Computed values

## AlInBP3 (space group Imm2, no. 44)
MACE-MPA-0 (machine-learned potential) results
volume per atom: 19.1 Å³/atom

## BiCuAg (space group I4/mmm, no. 139)
HSE results
calculated E_gap: 0.00 eV